Calculated properties

Crystal  System  Method  Remark  Energy of the parent bulk crystal relative to the bulk monoclinic (P21/c) phase [meV per cation]
slab model of the monoclinic Hf0.5Zr0.5O2 (110) surface (P21/c, free-standing, 3 cation layers)  Hf planes alternating with Zr planes, no capping or adsorbates  HSE06 on r2SCAN+rVV10 geometries  not checked against measurements  0.1
free-standing HfO2 slab (parent phase: polar orthorhombic Pca21, orientation: (011), cation layers: 12)  polar axis [001], no adsorbates  r2SCAN+rVV10  not checked against measurements  44.8
a free-standing (100) film of 5 cation layers cut from polar orthorhombic (Pca21) ZrO2  polar axis c, bare  r2SCAN on r2SCAN+rVV10 geometries  not checked against measurements  50.0